CH3OH adsorbed at Ru(10-15) with 1.2 nm⁻² of pre-adsorbed chd, 1.69 nm² cell, chd: 1,3-cyclohexadiene by optB88-vdW//rev-vdW-DF2 (remark: the same calculation in rev-vdW-DF2 missed its lab check on clean surfaces; the clean surface's cell may differ in width) → ΔE_ads relative to the clean surface (positive = weaker adsorption) 0.19 eV
La-doped HfO2/SiO2 on Si(001), O atom (bonded to 2 Si at 1.64 Å with an angle of 142°; 2.1 Å from the defect's centre; at the Si/SiO2 interface at the channel's lower face) at a Si dangling bond (backed by two Si and one O) with added Cl (charge 0; 0.4 Å into the amorphous SiO2 from the Si/SiO2 interface at the channel's lower face) in a stack by HSE06 ΔSCF (remark: atoms' shifts narrowly missed their lab check; one small model of the interface) → O 1s binding energy shift with respect to the same atom without the defect 0.06 eV